Computed values

According to PW91, a (100)-oriented surface of calcium beryllium germanide (CaBe2Ge2) (P4/nmm) (film thickness 8.1 Å) has an electron work function of 4.05 eV.
At the DFT (PBEsol) level, a (010)-oriented surface of cobalt nickel silicide (CoNiSi2) (Pmn21) (film thickness 5.2 Å) shows an electron work function of 5.01 eV.
According to DFT (PBEsol), a neutral Ge vacancy in a sheet of GeSe (36-atom cell) has an electron work function of 4.72 eV.
At the DFT (PBE) level, a (100)-oriented surface of CoAgIr intermetallic (Imm2) (film thickness 6.7 Å) shows an electron work function of 3.96 eV.